When LiCd2InSe4 [Cm] is calculated with r2SCAN+rVV10, the mean Bader charge (Li) is 0.88 e, the mean Bader charge (Cd) is 0.80 e, the mean Bader charge (In) is 1.17 e and the mean Bader charge (Se) is -0.91 e. When SrCrF5 [P212121] is calculated with r2SCAN+U, the mean Bader charge (Sr) is 1.77 e, the mean Bader charge (Cr) is 2.05 e and the mean Bader charge (F) is -0.76 e. When LaAgZn2Al [Imm2] is calculated with r²SCAN, the mean Bader charge (La) is 1.51 e, the mean Bader charge (Ag) is -1.06 e, the mean Bader charge (Zn) is -0.58 e and the mean Bader charge (Al) is 0.71 e. We ran r²SCAN on titanite-type CaAlTaO5 and found that its mean Bader charge (Ca) is 1.65 e, its mean Bader charge (Al) is 2.56 e, its mean Bader charge (Ta) is 3.08 e and its mean Bader charge (O) is -1.46 e.